Computed values

Compound; Space group; Functional; Result
InP2RbSe6; P-1, No. 2; r2SCAN+rVV10; "⟨q_Bader⟩(Rb) 0.82 e; ⟨q_Bader⟩(In) 1.21 e; ⟨q_Bader⟩(P) 0.42 e; ⟨q_Bader⟩(Se) -0.48 e"
Sr3LaTa3O12 (strontium lanthanum tantalum oxide); R3m, No. 160; r2SCAN; "energy above hull (E_hull) 33 meV atom⁻¹; atomisation energy per atom 6.90 eV per atom; crystallographic density Dx 7.57 g/cc; SOC-corrected formation energy -3.356 eV per atom"
YCoW2O8 (yttrium cobalt tungsten oxide); P2, No. 3; r2SCAN+U; "electron mass 22° off the [101] direction 4.5 m_0; me*[010] 9.7 m_0; electron mass 14° off the [10−1] direction 11 m_0"
Fe-Ir compound Fe7Ir; I4/mmm, No. 139; r2SCAN; "L* 79; CIELAB a* 1; color parameter b* 5; chroma C* 5"